HSE06 + spin-orbit coupling predicts that hole-type charge carriers in CsO8P2Sb in No. 147 has a (S²σ/τ)_max at T = 900 K of 19 ×10¹⁰ W/(m K² s).